Computed values

PBEsol on r2SCAN+rVV10 geometries run on free-standing (001) slab of polar orthorhombic (Pca21) HfO2 with 4 cation layers, polar c axis, 1×2 supercell, 1 O²⁻ added to the positive surface and as many removed from the negative surface per 52 Å² cell, surfaces labeled by the as-cut polarization (remark: not checked against measurements) finished: energy of the uncleaved crystal above the bulk monoclinic phase (space group P21/c) = 60.0 meV per cation